Simulation summary

RPA+rSE@PBEsol//r2SCAN+rVV10 run on H2O adsorbed on low-cristobalite SiO2(101) with a surface NH2 density of 4.9 nm⁻², coverage 0.61 per nm², intact (remark: not checked against measurements; the surface is metastable, as it has a lower form) finished: adsorption energy (negative if bound) = -0.53 eV
r2SCAN+rVV10//rev-vdW-DF2 run on N2O adsorbed on the (0001) face of ruthenium with an existing adlayer of 1.9 EtCp/nm², 1.59 nm² cell (remark: the same calculation in rev-vdW-DF2 missed its lab check on clean surfaces) finished: adsorption energy (negative if bound) = -1.86 eV
r2SCAN+rVV10 run on Si(nPr)Cl3 adsorbed on Si(100)-(2×1), with one H on each dimer atom, coverage 0.85 per nm², intact (remark: not checked against measurements) finished: adsorption energy (negative if bound) = -0.40 eV
HSE06-D3//r2SCAN+rVV10 run on As(NMe2)3 adsorbed on hydroxylated α-Al2O3(0001), with 15.3 bridging OH per nm², coverage 0.73 per nm², intact (remark: not checked against measurements) finished: adsorption energy (negative if bound) = -0.91 eV
ωB97M-V//r2SCAN+rVV10 run on N2O adsorbed on fluorinated monoclinic HfO2(001), with 7.6 bridging F per nm², coverage 0.95 per nm², intact (remark: not checked against measurements; one of several forms of this termination; the surface is metastable, as it has a lower form) finished: adsorption energy (negative if bound) = -0.66 eV